Compound & System & Method & Remark & Result \\
\hline
clean TiN(100) surface & reaction Ru(tmm)(CO)3 → Ru(tmm)(CO)2* + CO* (Ru(tmm)(CO)3 = tricarbonyl(trimethylenemethane)ruthenium) at a full inhibitor layer of CF3C2H4SH (bound by CF3C2H4SH → C3H4SF3* + ½ H2; 5.6 per nm²), less one molecule per cell,, A = 1.78 nm² per cell & rev-vdW-DF2//r2SCAN+rVV10 & not checked against measurements; a structure isn't fully relaxed; from a constrained structure, not a true saddle & transition-state energy relative to the separated reactants 2.90 eV; TS energy on the inhibited surface relative to that on the uninhibited surface, each at its best site 3.19 eV \\
amorphous HfO₂ with 6.7 OH per 100 Å² of surface & reaction O-[C3H9Si]* + LaCp3 → O-La(C5H5)2* + [C3H9Si]C5H5 (LaCp3 = tris(cyclopentadienyl)lanthanum) at a full inhibitor layer of (dimethylamino)trimethylsilane (bound by SiMe3(NMe2) + H* → SiC3H9* + C2H7N; 2.5 per nm²), A = 1.19 nm² per cell & rev-vdW-DF2//r2SCAN+rVV10 & not checked against measurements; one patch of a glass that a learned potential made & transition-state energy relative to the separated reactants 2.15 eV; activation energy from the adsorbed state 3.09 eV; energy change of reaction from isolated reactants to adsorbed products 0.57 eV; reaction energy from the separated reactants to the separated products 0.48 eV \\